Simulation summary

With DFT-r2SCAN, we obtain for Al3 Mo7 N12 (space group P312, trigonal) a volume of 9.9 Å³/atom.